{"compound": "C8H32N4O16P4", "space_group": "I-4", "method": "rVV10", "min. optical phonon freq. at Γ (imag. as negative) [1/cm]": 51.39}
{"compound": "Mg2CdZnS4", "space_group": "P3m1", "method": "DFT (PBEsol)", "min. optical phonon freq. at Γ (imag. as negative) [1/cm]": 39.55, "mean clamped-ion dielectric constant": 5.040, "n_avg (long-wavelength limit, mean over directions)": 2.245}
{"compound": "VRuGa", "space_group": "P63/mmc", "method": "DFT (PBEsol)", "min. optical phonon freq. at Γ (imag. as negative) [1/cm]": -104.5}
{"compound": "Zr3VCN3", "space_group": "P4/mmm", "method": "DFT (PBEsol)", "remark": "not the ground state", "min. optical phonon freq. at Γ (imag. as negative) [1/cm]": 154.3}
{"compound": "Pd2Rh2Cu", "space_group": "Cmcm", "method": "SevenNet-0 (machine-learned potential)", "min. optical phonon freq. at Γ (imag. as negative) [1/cm]": 62.92}
{"compound": "Hf2Ni12Si7", "space_group": "P-3", "method": "MACE-MPA-0 (machine-learned potential)", "min. optical phonon freq. at Γ (imag. as negative) [1/cm]": -93.59}
{"compound": "C12H4F4Cl2O2", "space_group": "P-1", "system": "at 4 GPa", "method": "r2SCAN+D3(BJ)", "min. optical phonon freq. at Γ (imag. as negative) [1/cm]": 58.58}
{"compound": "Sr4PdAu3", "space_group": "Pmm2", "method": "MACE-MPA-0 (machine-learned potential)", "min. optical phonon freq. at Γ (imag. as negative) [1/cm]": 32.98}
{"compound": "CdZn3O4", "space_group": "R-3m", "method": "DFT (PBEsol)", "min. optical phonon freq. at Γ (imag. as negative) [1/cm]": 79.36, "threshold energy for strong absorption (10 per micrometer) [eV]": 2.500, "589 nm reflectivity [%]": 21.07, "real refractive index (589 nm)": 2.654, "Im(ñ) at 589 nm": 0.315, "real refractive index (193 nm)": 2.253}
{"compound": "BaMgAl3", "space_group": "I-4m2", "method": "DFT (PBEsol)", "min. optical phonon freq. at Γ (imag. as negative) [1/cm]": 105.9}
{"compound": "Co2PdPt4", "space_group": "I4mm", "method": "EAM (force field)", "min. optical phonon freq. at Γ (imag. as negative) [1/cm]": 53.92}
{"compound": "Pb2MgSi2O7", "space_group": "P-421m", "method": "DFT (PBEsol)", "min. optical phonon freq. at Γ (imag. as negative) [1/cm]": 35.96, "mean clamped-ion dielectric constant": 3.869, "n_avg (long-wavelength limit, mean over directions)": 1.967, "birefringence Δn (n_e − n_o)": 0.051}
{"compound": "HfTaMo2Ge2", "space_group": "P4mm", "method": "PET-OMAD-S (machine-learned potential)", "min. optical phonon freq. at Γ (imag. as negative) [1/cm]": 70.04}
{"compound": "LaCoPb", "space_group": "P4/nmm", "method": "DFT (PBEsol)", "min. optical phonon freq. at Γ (imag. as negative) [1/cm]": 41.84}
{"compound": "L12 TiPd3", "system": "biaxially strained by -1.2% in the (111) plane", "method": "DFT (PBEsol)", "min. optical phonon freq. at Γ (imag. as negative) [1/cm]": 143.3}
{"compound": "TiPd2Co", "space_group": "P4/mmm", "method": "DFT (PBEsol)", "min. optical phonon freq. at Γ (imag. as negative) [1/cm]": 126.9}
{"compound": "CsLaCdSe3", "space_group": "Cmcm", "method": "PET-OMat-S (machine-learned potential)", "min. optical phonon freq. at Γ (imag. as negative) [1/cm]": 25.50}
{"compound": "MgCdGe2O4", "space_group": "Pmm2", "method": "rev-vdW-DF2", "min. optical phonon freq. at Γ (imag. as negative) [1/cm]": -220.8, "threshold energy for strong absorption (10 per micrometer) [eV]": 1.266, "589 nm reflectivity [%]": 26.79, "real refractive index (589 nm)": 1.976, "Im(ñ) at 589 nm": 1.393, "real refractive index (193 nm)": 1.745}
{"compound": "Mg2Si", "space_group": "Fm-3m", "method": "DFT (LDA)", "min. optical phonon freq. at Γ (imag. as negative) [1/cm]": 262.8}
{"compound": "K2PbZn2S4", "space_group": "C2/m", "method": "SevenNet-l3i5 (machine-learned potential)", "min. optical phonon freq. at Γ (imag. as negative) [1/cm]": 41.08}
{"compound": "LiPtNiGa", "space_group": "F-43m", "method": "DFT (r2SCAN)", "min. optical phonon freq. at Γ (imag. as negative) [1/cm]": 149.9}
{"compound": "Ca2LiGa3Al4", "space_group": "P-4m2", "method": "hybrid DFT (HSE06)", "min. optical phonon freq. at Γ (imag. as negative) [1/cm]": 64.52}
{"compound": "weberite-type La3NbO7", "space_group": "Pnma", "system": "biaxially strained by +1.2% in the (100) plane", "method": "DFT (r2SCAN)", "min. optical phonon freq. at Γ (imag. as negative) [1/cm]": 45.18, "mean clamped-ion dielectric constant": 4.554, "n_avg (long-wavelength limit, mean over directions)": 2.134}
{"compound": "C4Br4S3", "space_group": "P-1", "system": "same cell size and shape as C4Cl4S3", "method": "r2SCAN+D3(BJ)", "min. optical phonon freq. at Γ (imag. as negative) [1/cm]": 34.28}
{"compound": "Sn3SSeTe", "space_group": "Cm", "method": "MACE-MPA-0 (machine-learned potential)", "min. optical phonon freq. at Γ (imag. as negative) [1/cm]": 31.81}
{"compound": "Zn2Al2N2SO", "space_group": "Pm", "method": "DFT (PBEsol)", "min. optical phonon freq. at Γ (imag. as negative) [1/cm]": 73.24}
{"compound": "PdNiCuIn", "space_group": "Pmmm", "method": "SevenNet-0 (machine-learned potential)", "min. optical phonon freq. at Γ (imag. as negative) [1/cm]": 78.00}
{"compound": "Co2Pd3Ni3", "space_group": "Pm", "method": "PET-OMat-S (machine-learned potential)", "min. optical phonon freq. at Γ (imag. as negative) [1/cm]": 113.9}
{"compound": "Li4RhO4", "space_group": "I4/m", "method": "hybrid DFT (HSE06)", "min. optical phonon freq. at Γ (imag. as negative) [1/cm]": 177.4}
{"compound": "BaSr3Pd", "space_group": "I4mm", "method": "HSE03", "min. optical phonon freq. at Γ (imag. as negative) [1/cm]": 54.87}
{"compound": "Ga5Al3Sb8", "space_group": "Amm2", "method": "PET-OMAD-S (machine-learned potential)", "min. optical phonon freq. at Γ (imag. as negative) [1/cm]": 46.48}
{"compound": "CaOsCoC2", "space_group": "I-4m2", "method": "HISS", "min. optical phonon freq. at Γ (imag. as negative) [1/cm]": 89.63}